Calculated properties

bond-breaking step that turns adsorbed BBB into adsorbed B2 plus boron adatom on Al/Ni-terminated NiAl(110) by harmonic transition-state theory on r2SCAN+rVV10//rev-vdW-DF2 (remark: the same calculation in rev-vdW-DF2 missed its lab check on barriers; the saddle has no imaginary mode on a rigid slab; the surface itself rearranges) => log10 k_fwd (s⁻¹) at 200 °C 0.6, log10 k_fwd (s⁻¹) at 300 °C 2.7, log10 k_fwd (s⁻¹) at 400 °C 4.2
(Sr, Ti)-codoped w-AlN with Sr on 25% and Ti on 25% of cation sites, stress-free, one quasi-random Al24Sr12Ti12N48 cell by HSE06 (remark: the same calculation in r2SCAN+rVV10 missed its lab check) => k_t² 7.4 %
Si0.5Ge0.5(100)-(2×1), with one F on each dimer atom, etch step F2(g) → F (on a further Ge) + F (on its neighbour Ge and a further Ge), with the surface's Ge-Ge parted (the first reaction of F2 near the Si-Ge back bond of (*Ge)2SiF2; once the site has reacted with 1 F2), at a site where one Ge atom starts bonded to Si at 2.37, Ge at 2.43, Ge at 2.44, Ge at 2.44 Å, 1.22 nm² cell by r2SCAN+rVV10 (remark: this method missed its lab check on barriers; another bond may react more easily; one random arrangement of the alloy) => intrinsic activation energy (relative to the adsorbed reactant) 0.05 eV, saddle-point energy relative to the separated reactants -0.19 eV, activation barrier in the reverse direction 4.49 eV, max_(i<j) (E_j − E_i) along the reaction path 0.05 eV
the aqueous cleavage of the Si-N bond of Si(NH2)F2-N(SiH3)2 (a cluster model of silicon nitride) by H3PO4, 3 further explicit waters, etchant at 1 mol/L, associative path by ωB97M-V/SMD//B3LYP-D4 (remark: this method missed its lab check; ωB97M-V's Si-N barriers are far below those from measured etch rates) => largest free energy barrier at 25 °C measured from the reactants or any preceding minimum 37.8 kJ mol⁻¹, log10 of the Eyring rate constant per bond (s⁻¹) at 25 °C and 1 M etchant 6.2, per-bond log_10(k_TST/L mol⁻¹ s⁻¹) at 25 °C in the dilute limit 6.2
gaseous ZrH3Cl, name: chlorotrihydridozirconium by binary-encounter-Bethe (BEB) theory on Hartree-Fock orbitals with an ωB97M-V threshold (remark: not checked against measurements; Hartree-Fock's electronic state may differ from DFT's) => electron-impact TICS at 12 eV 0.228 Å², electron-impact TICS at 15 eV 1.61 Å², electron-impact TICS at 20 eV 4.11 Å², electron-impact TICS at 30 eV 6.93 Å², electron-impact TICS at 50 eV 8.77 Å², electron-impact TICS at 70 eV 8.99 Å²
densified form of amorphous SiO₂, one Ar atom, at one cell's bottleneck, in a ring of 8 Si and 8 O atoms, centred 1.71 Å from the nearest atom of the undisturbed glass, closest contact Ar to O 2.52 Å by r2SCAN on r2SCAN+rVV10 geometries (remark: not checked against measurements; the glass is a bond-switching model) => E_a for permeation (highest transition state on the easiest route through the glass vs. the free gas) 2.28 eV, migration barrier from the lowest-energy site to the highest saddle point on the most favorable path through the glass 2.19 eV
hcp Hf (10-11)[1-210] symmetric tilt boundary by PBEsol + spin-orbit coupling + Landauer transport (remark: the same calculation in r2SCAN missed its lab check) => area-specific resistance 1.93 fΩ m², 1 − T̄ (T̄ = mean electron transmission probability) 50.2 %, Landauer–Büttiker conductance per unit area 0.2603 ×10¹⁵ S/m²
In-P bond breaking by HF(aq) in InP modeled as an In(OH)₂(H₂O)-PH₂ cluster, no further explicit waters, etchant at 1 mol/L, an alternative to the lowest path found, a path on which the metal first binds the new group by r2SCAN-D4/SMD//B3LYP-D4 (remark: this method missed its lab check; the metal has fewer neighbors than in many solids, so may react far more easily than its film; the metal may hold too few waters; ωB97M-V's barriers on metals are below measured ones) => largest free energy barrier at 25 °C measured from the reactants or any preceding minimum 89.1 kJ mol⁻¹